Computed values

LAK on r²SCAN geometries predicts that an In atom (bonded to 6 O at 2.04 to 2.40 Å) in a-InGaZnO$_4$ cooled at a rate of 3 × 10¹² K/s (melt-quench model no. 1, without defects) (remark: such values missed their lab check, which had only other elements; a learned potential made the glass; the sign means little, as η is near 1) has a quadrupole coupling C_Q of ¹¹⁵In of 212 MHz. PBEsol ΔSCF on r²SCAN+rVV10 geometries predicts that a surface Mg atom (bonded to 5 O, and to C of the adsorbate; 0.1 Å above the adsorbate-free surface's top heavy atom) beside intact adsorbed CF2 on clean (100) surface of MgO (coverage 0.71 × 10¹⁴ cm⁻²) (remark: its lab check passed, but had no case like this; at best metastable, as a reacted form is lower) has a core-level Mg 2p3/2 binding-energy shift (relative to the substrate's own line) of 0.34 eV. detailed balance with unit sticking on rev-vdW-DF2 gives SiH3I adsorbed on Si-terminated C49-TiSi2(021) (axes a < c < b) (remark: this method missed its lab check on binding energies; some starts fell apart, so it may be short-lived) a log10 of the desorption rate constant in s⁻¹ (200 °C) of 12.6, a log10 of the desorption rate constant in s⁻¹ (300 °C) of 13.1 and a log10 of the desorption rate constant in s⁻¹ (400 °C) of 13.5. HSE06-D3(BJ)//r²SCAN+rVV10 predicts that the reaction Zn(NH2)* + F* + NH3(g) → Zn(NH2)2* + HF(g) at a top Zn atom (originally bonded to 4 F and 1 O) on (10$\bar{1}$0) surface of fluorinated wurtzite-type ZnO, 11.9 F atoms/nm² (1.34 nm² surface cell) (remark: not checked against measurements; the surface is metastable, as it has a lower form) has a reaction energy of the ligand's uptake of 0.26 eV. r²SCAN+rVV10 predicts that HfO$_2$:Al (Pca2₁, 6.25% cation-site substitution, 1.56% of O sites vacant for charge balance) ((001) thin film under -1% biaxial strain, one quasirandom Hf$_{30}$Al$_2$O$_{63}$ supercell) has a mean Born effective charge of Al of 3.36 e, a mean Born effective charge of Hf of 5.16 e and a mean Born effective charge of O of -2.56 e. DFT (PBEsol) gives O atom adsorption on the (111) surface of Ni (nickel) (#225) (stepped (557) surface, no reconstruction, close-packed A steps separated by 12.0 Å terraces, O adsorbed every 7.3 Å along the step in a threefold hcp site formed by 2 edge and 1 terrace Ni atoms) (remark: not checked against measurements) an energy relative to its best terrace site of -0.18 eV. hybrid DFT (HSE06) predicts that the P21/c monoclinic phase of HfO$_2$ with Mg dopants at 9.38% of cation sites and charge-neutralizing O vacancies at 4.69% of sites (fully relaxed, single Hf$_{29}$Mg$_3$O$_{61}$ SQS) (remark: not checked against measurements) has a computed band gap (counting any defect levels) of 5.34 eV. RPBE at r²SCAN's lattice predicts that a defect pair of a C-on-Si substitution and a Hf-on-Si substitution in alpha-quartz silicon(IV) oxide (charge 0, C1 symmetry, local vibrational mode: the 3rd highest of 5, in a phonon gap) (remark: its lab check passed, but had no case like this; the structure may be metastable in r2SCAN) has a harmonic wavenumber of 916 cm-1. PBE0-D3(BJ) on r²SCAN+rVV10 geometries predicts that the reaction Si-C + HF → Si-F + H-C of one molecule with one Si-C bond in a-SiOCN (11 at.% H, Si$_{40}$O$_{40}$N$_{18}$C$_{10}$H$_{14}$ supercell) (3-bond average, typical sites) (remark: the same calculation in r2SCAN+rVV10 missed its lab check on reaction energies; the glass is a bond-switching model) has a reaction energy (from the free gas and the empty glass, negative if favourable) of -0.47 eV. a collision-limit estimate on r²SCAN-D4//PBE0-D3(BJ) predicts that the gas-phase reaction MoF3Cl2 → MoF2Cl2 + F (remark: not checked against measurements) has a log10 of an upper bound on the high-pressure rate constant in s⁻¹ (200 °C) of -25.4, a log10 of an upper bound on the high-pressure rate constant in s⁻¹ (300 °C) of -18.0 and a log10 of an upper bound on the high-pressure rate constant in s⁻¹ (400 °C) of -12.8. PBEsol ΔSCF on r²SCAN+rVV10 geometries predicts that a surface Cu atom (bonded to 9 Cu, and to C and W of the adsorbate; 0.1 Å above the adsorbate-free surface's top heavy atom; one of 2 alike) beside reacted W(CO)6 (split into C5O5W (on Cu) and CO (on Cu)) on clean (111) surface of copper (coverage 1.14 × 10¹⁴ cm⁻²) (remark: its lab check passed, but had no case like this; other products may be lower) has a core-level Cu 2p3/2 binding energy (from the Fermi level, calibrated to one measured line) of 932.75 eV and a core-level Cu 2p3/2 binding-energy shift (relative to the substrate's own line) of -0.06 eV. HISS predicts that a Si vacancy near the interface of SiO2 on the polar faces of 4H-SiC (model 4) (3.8 Å into the 4H-SiC from interface 2, the C face, (000-1), of 4H-SiC against SiO2, at a site bonded to 4 C) (remark: one site in one model; the same calculation in HSE06 missed its lab check) has a transition level above valence band of 4H-SiC (-1/-2) of 2.74 eV and a transition level above valence band of 4H-SiC (-2/-3) of 3.22 eV.